{"compound": "TiN", "space_group": "Fm-3m", "system": "open step along [11-2] on the N-ended (111) surface, unreconstructed, one layer high, from the vicinal (375) surface with terraces 7.4 Å wide, lowest-energy edge termination in PBEsol at midway chemical potentials, whose least coordinated atom is N with 3 neighbours, with 1 fewer N atom per period than the crystal and its terraces would have", "method": "PBEsol", "remark": "such dipoles came out smaller than the few measured ones", "step dipole moment per repeat unit (positive when it reduces the work function) [D]": 2.401}